Ca4MgRh in C2/c was studied in r2SCAN meta-GGA, where its reflectivity at 450 nm equals 50 %, its reflectivity at 550 nm equals 59 %, its reflectivity at 633 nm equals 67 % and its reflectivity at 650 nm equals 68 %.

Within r2SCAN meta-GGA, TiPd12Au3 in P4/mmm, tetragonal is found to have a net spin moment with SOC of 0.80 μB per formula unit.